compound  space group  system  method  result
TiSiO4  #65  +1.6% isotropic strain within the (010) plane  DFT (PBE)  a-axis lattice constant 6.396 Å; unit-cell parameter b 6.343 Å; c-axis lattice parameter 2.850 Å; crystal density 4.019 g/cm³; mean nearest-neighbor separation 1.864 Å; d_min(O–first shell) 1.834 Å
YLuO3  P3m1  -  DFT (PBE)  a-axis lattice constant 3.637 Å; c-axis lattice parameter 5.864 Å; crystal density 7.708 g/cm³; mean nearest-neighbor separation 2.258 Å; d_min(Lu–first shell) 2.172 Å; distance from Lu to its farthest first-shell neighbor 2.270 Å